Calculations on an S atom (bonded to 2 O, and to 2 Ir of the surface) of intact adsorbed SO2 on clean Ir(111) (θ = 0.98 nm⁻²) with r²SCAN on r²SCAN+rVV10 geometries yield a Bader effective charge of sulfur in the ground state of 1.91 e, a QTAIM charge of S in the presence of the core hole, including the hole's charge of 1.34 e and a change in adsorbate Bader electron population from the ground state to the core-hole state (overestimates electron transfer) of 0.99.